monoclinic Y2WO6
functional: HSE06
E_form: -3.1 eV atom⁻¹
measured: formation enthalpy -2929 kJ/mol

Ge2SiH (#147)
functional: r²SCAN+rVV10
E_form: 0.0 eV atom⁻¹